First-principles data

Crystal, Case, Functional, Remark, "Change in forward barrier height due to zero-point energy, for hydrogen [eV]", Zero-point correction to the forward migration or reaction barrier for ²H [eV], "ΔE_ZPE,rev (H) [eV]", "Change in reverse barrier height due to zero-point energy, D case [eV]", "Zero-point energy correction to the reaction energy, with hydrogen [eV]", ZPE correction to the reaction energy (D) [eV]
ordinary Hf–O bond near the interface between the HfO₂ film and the In-terminated InAs(001) surface, "3.2 Å into the amorphous HfO2 from interface 1, the upper cation-terminated (001) face of InAs against HfO2, total charge 0, reaction: among the atoms of Hf-O + H2, a step that breaks In-O, In-O, O-Hf, O-Hf, Hf-O and H-H and forms In-O, In-H, O-Hf, O-H, O-Hf, Hf-O and Hf-O", r2SCAN meta-GGA, one path at one site in one model; a more direct path may be much lower; only H's modes are counted; not checked against measurements, -0.056, -0.039, -0.108, -0.077, 0.053, 0.037
"near-interface V_O, amorphous Al₂O₃ on 1L WSe₂", "2.1 Å into the amorphous Al2O3 from interface 1, total charge +1, reaction: H in the O vacancy → the vacancy + H on a nearby anion", r2SCAN+rVV10, "one path at one site in one model; may include a change elsewhere in the stack; an end point may not be fully relaxed; the end is hardly a minimum; the path dips below its start; the reactants have a lower arrangement; only H's modes are counted, with one too many at the saddle; not checked against measurements", 0.053, 0.037, -0.052, -0.037, 0.105, 0.074